When a complex of aluminum on the zirconium site and yttrium on the zirconium site (AlZr–YZr) in monoclinic ZrO₂ in P2₁/c (charge -1, spin 1/2, about C1 symmetry, nucleus: Zr with 7 O at 2.03 to 2.35 Å, 2.17 Å from the atom with the most spin) is calculated with DD-PBE0 on HSE06 geometries (remark: this charge is never the stable one), the quadrupole interaction constant eQV_zz/h for zirconium-91 is -36.8 MHz and the local spin population from Voronoi analysis is -0.018 electrons. When a complex of aluminum on the zirconium site and tungsten on the hafnium site (AlZr–WHf) in ordered Hf₀.₅Zr₀.₅O₂ in Pc (polar orthorhombic phase, Hf and Zr in alternate (001) planes, charge -2, spin 3/2, about C1 symmetry, nucleus: Zr with 7 O at 2.05 to 2.24 Å, 3.42 Å from the atom with the most spin) is calculated with DD-PBE0 on HSE06 geometries (remark: not checked against measurements), the quadrupole interaction constant eQV_zz/h for zirconium-91 is 17.1 MHz.